PbGeSe2 [I4_1/amd] by rev-vdW-DF2 (remark: doubtful: the cell and its end members may not have kept one structure) → E_mix (ref. PbSe and GeSe, both I4/mmm) 46.48 meV atom⁻¹